Simulation summary

r2SCAN+rVV10 run on WF₆ on non-crystalline SiO₂ with 2.1 O–SiMe3 and 2.1 OH per nm², intact molecule, surface coverage 0.69 nm^-2 (remark: distant slab atoms move, so it may depend on the cell's size; one small patch, and a learned potential made the glass; the surface is metastable, as it has a lower form) finished: E_def,surf = 0.43 eV, adsorbate preparation energy = 1.17 eV, interaction energy between the distorted adsorbate and distorted surface = -2.25 eV, nonlocal correlation contribution to the adsorption energy (dispersion) = -0.53 eV